Simulation summary

Q: What does perturbation theory (r2SCAN) give for Cu$_{2}$TiSe$_{3}$ (Pmmn) (temperature: 600, bands: hse06, carriers: holes, doping: 19)?
A: The electronic permittivity, as AMSET was given it is 8.7.

Task: estimate the r2SCAN+rVV10 result for CaSn4Te5 (I4/m).
Answer: net magnetic moment 0.00 μB/atom

Task: estimate the r2SCAN+rVV10 result for PdSi$_{4}$O$_{9}$N$_{2}$ (P-1).
Answer: net magnetic moment 0.00 μB/atom

Task: estimate the HSE06, with r2SCAN's spin-orbit correction result for LuYGaSbO7 (Imma) (wavelength: 248, thickness: 2000, diameter: 50, bias: 3, gap: HSE06, bands: semilocal).
Answer: calculated band gap in the photodiode 4.37 eV